a learned potential (on structures that it relaxed and DFT didn't) run on Ca2NiWO6 (space group P21/c), ion: Cu, by: interstitial, directions: 1 finished: MLIP migration barrier of interstitial Cu along the lowest-energy path = 0.38 eV
a learned potential (on structures that it relaxed and DFT didn't) run on Ca2SnO4 (space group Pbam), ion: Cu, by: interstitial, directions: 1 finished: MLIP migration barrier of interstitial Cu along the lowest-energy path = 0.384 eV